Hf2ZrTi3Sn3 in Amm2, orthorhombic by HISS -> calculated electronic band gap 0.00 eV
chromium diboride in R-3m, rhombohedral, -2.4% biaxial strain in the (10-10) plane by PBEsol+DMFT -> calculated electronic band gap 0.00 eV [measured: unstrained CrB2 (P6/mmm): band gap 0 eV (a metal, no gap)]
SrPtAu4 in P-6m2, hexagonal by SevenNet-l3i5 (machine-learned potential) -> lowest optical-branch frequency at the BZ center (negative for an imaginary mode) 12.88 cm⁻¹
SnSi6C2Ge5 in R3m, rhombohedral by PET-OMAD-S (machine-learned potential) (remark: without LO-TO splitting) -> highest phonon wavenumber at q = 0 (without LO–TO splitting) 735 cm⁻¹